DFT results

Nb4As3P (P1), P1 order with 50% unlike pairs / PBEsol / calculated E_gap 0.0 eV